Computed values

| Crystal | Symmetry | Functional | Result |
|---|---|---|---|
| BaYAgTe2Se | C2/m | r²SCAN+rVV10 shifted to the HSE06 gap | refractive index for 589 nm light polarised parallel to the a-axis 3.04; index of refraction at 589 nm for light polarized perpendicular to the ab-plane 3.08; refractive index at 589 nm for light polarized along b 3.16 |
| EuGdCuO4 | I4mm | r²SCAN shifted to the HSE06 gap | refractive index for 589 nm light polarised normal to the c axis 2.56; index of refraction along c at a wavelength of 589 nm 2.07 |
| KCuRhF6 | Imma | r²SCAN shifted to the HSE06 gap | refractive index for 589 nm light polarised parallel to the a-axis 1.64; refractive index at 589 nm for light polarized along b 1.62; index of refraction along c at a wavelength of 589 nm 1.61 |
| C17H14NOP | P-1 | r²SCAN+rVV10 shifted to the HSE06 gap | index of refraction at 589 nm along a principal axis tilted 36° from a 1.84; refractive index for 589 nm light polarised at an angle of 35° to the b-axis 1.86; n (λ = 589 nm, E at 49° to c) 2.01 |
| RbNaPtCl6 | P312 | r²SCAN+rVV10 shifted to the HSE06 gap | refractive index for 589 nm light polarised normal to the c axis 1.84; index of refraction along c at a wavelength of 589 nm 1.83 |
| PaHCl6 | P-1 | r²SCAN+rVV10 shifted to the HSE06 gap | index of refraction at 589 nm along a principal axis tilted 27° from a 1.78; n (λ = 589 nm, E at 26° to c) 1.90; refractive index for 589 nm light polarised at an angle of 51° to the b-axis 1.99 |
| CsZn2Br5 | P2_1/m | r²SCAN+rVV10 shifted to the HSE06 gap | refractive index at 589 nm for light polarized along b 1.84; index of refraction along c at a wavelength of 589 nm 1.88; refractive index at 589 nm normal to the bc plane 1.91 |
| C30H16CuN6O2 | P-1 | r²SCAN+rVV10 shifted to the HSE06 gap | index of refraction at 589 nm along a principal axis tilted 37° from a 1.16; n (λ = 589 nm, E at 42° to c) 2.07; refractive index for 589 nm light polarised at an angle of 24° to the b-axis 2.34 |
| PtRhF6 | P-1 | r²SCAN shifted to the HSE06 gap | refractive index for 589 nm light polarised at an angle of 30° to the b-axis 2.28; index of refraction at 589 nm along a principal axis tilted 40° from a 2.30; n (λ = 589 nm, E at 60° to c) 2.48 |
| Tl3BiNp2S6 | C2/m | r²SCAN+rVV10 shifted to the HSE06 gap | n (λ = 589 nm, E at 36° to c) 3.13; index of refraction at 589 nm along a principal axis tilted 18° from a 3.26; refractive index at 589 nm for light polarized along b 3.28 |
| K6GaP5 | Pmmn | r²SCAN+rVV10 shifted to the HSE06 gap | refractive index for 589 nm light polarised parallel to the a-axis 2.23; refractive index at 589 nm for light polarized along b 2.44; index of refraction along c at a wavelength of 589 nm 3.05 |
| MnHf(AsO4)2 | I-4m2 | r²SCAN+U shifted to the HSE06 gap | refractive index for 589 nm light polarised normal to the c axis 1.88; index of refraction along c at a wavelength of 589 nm 2.00 |
| Cu2CdSnSeS3 | Cm | r²SCAN shifted to the HSE06 gap | refractive index at 589 nm for light polarized along b 3.06; index of refraction at 589 nm along a principal axis tilted 3° from a 3.09; 589 nm index of refraction with vibration direction nearly normal to (001) 3.27 |
| BaP | P-62m | r²SCAN+rVV10 shifted to the HSE06 gap | refractive index for 589 nm light polarised normal to the c axis 2.84; index of refraction along c at a wavelength of 589 nm 3.54 |
| NaYMnBr6 | P-31c | r²SCAN+U+rVV10 shifted to the HSE06 gap | refractive index for 589 nm light polarised normal to the c axis 1.91; index of refraction along c at a wavelength of 589 nm 1.88 |
| Sr2CuInO3S | P4/nmm | r²SCAN shifted to the HSE06 gap | refractive index for 589 nm light polarised normal to the c axis 2.32; index of refraction along c at a wavelength of 589 nm 2.26 |
| CsKFeBr4 | P-1 | r²SCAN+U+rVV10 shifted to the HSE06 gap | refractive index for 589 nm light polarised at an angle of 49° to the b-axis 1.76; refractive index for 589 nm light polarised at an angle of 45° to the b-axis 1.77; n (λ = 589 nm, E at 50° to c) 1.79 |
| C10H12O4N2 | P-1 | r²SCAN+rVV10 shifted to the HSE06 gap | n (λ = 589 nm, E at 40° to c) 1.52; index of refraction at 589 nm along a principal axis tilted 44° from a 1.83; refractive index for 589 nm light polarised at an angle of 36° to the b-axis 1.86 |
| Y2AgBiO6 | R3 | r²SCAN shifted to the HSE06 gap | refractive index for 589 nm light polarised normal to the c axis 2.27; index of refraction along c at a wavelength of 589 nm 2.21 |
| RbPaBr5 | C2/c | r²SCAN+rVV10 shifted to the HSE06 gap | n (λ = 589 nm, E at 19° to c) 1.76; refractive index at 589 nm for light polarized along b 1.82; index of refraction at 589 nm along a principal axis tilted 43° from a 1.82 |
| Ba2LaUO6 | I4/m | r²SCAN+U shifted to the HSE06 gap | refractive index for 589 nm light polarised normal to the c axis 2.01; index of refraction along c at a wavelength of 589 nm 2.05 |
| C8H6Cl2HgN4 | P2/c | r²SCAN+rVV10 shifted to the HSE06 gap | refractive index at 589 nm for light polarized along b 1.77; n (λ = 589 nm, E at 42° to c) 1.95; index of refraction at 589 nm along a principal axis tilted 42° from a 2.10 |
| Sr2Ag2AsP | P-6m2 | r²SCAN shifted to the HSE06 gap | refractive index for 589 nm light polarised normal to the c axis 3.93; index of refraction along c at a wavelength of 589 nm 3.49 |
| C8H8O3 | Cc | r²SCAN+rVV10 shifted to the HSE06 gap | refractive index at 589 nm for light polarized along b 1.57; n (λ = 589 nm, E at 24° to c) 1.77; index of refraction at 589 nm along a principal axis tilted 40° from a 2.09 |